Within RPBE, interstitial C at the Σ5 (310)[001] symmetric tilt grain boundary in bcc Mo (C at one atom per 0.31 nm² of GB, loading along the GB normal at 0 K, no Poisson relaxation, 52-site bicrystal cell, narrowest dimension 5.2 Å, GB separation 13 Å, strain from clean bicrystal length L0, σ > 0 in tension) is found to have a tensile stress at 0% strain of -3.2 GPa, a tensile stress at 3% strain of 8.3 GPa, a tensile stress at 6% strain of 17.6 GPa, a tensile stress at 9% strain of 24.5 GPa, a tensile stress at 12% strain of 29.1 GPa and a tensile stress at 12.75% strain of 25.6 GPa.
a perfect crystal of fcc Cu (tensile test along the (22-1) normal at 0 K with fixed in-plane lattice parameters and no shear, slip prevented by using the smallest cell, tension taken as positive) was studied in PBEsol, where its tensile stress at 18% strain equals 23.1 GPa, its tensile stress at 21% strain equals 23.8 GPa, its tensile stress at 24% strain equals 24.2 GPa, its tensile stress at 25.5% strain equals 24.2 GPa, its tensile stress at 26.25% strain equals 24.2 GPa and its tensile stress at 27% strain equals 24.1 GPa.
Within PBEsol, substitutional Th at the Σ5(210)[001] symmetric tilt grain boundary in fcc Ir (Th at one atom per 0.17 nm² of GB, loading along the GB normal at 0 K, no Poisson relaxation, 30-site bicrystal cell, narrowest dimension 3.9 Å, GB separation 13 Å, strain from clean bicrystal length L0, σ > 0 in tension) is found to have a tensile stress at 21% strain of 23.6 GPa.
the (11-21)[1-100] symmetric tilt grain boundary in hcp Ru (pulled along its normal at 0 K with the lateral lattice held, 40-site bicrystal 4.7 Å across at its narrowest with boundaries 13 Å apart, 450 eV cutoff, strain counted from the clean bicrystal's length, tension positive) was studied in r2SCAN (remark: not fully relaxed), where its tensile stress at 12.75% strain equals 24.5 GPa, its tensile stress at 13.5% strain equals 20.6 GPa and its tensile stress at 15% strain equals 24.0 GPa.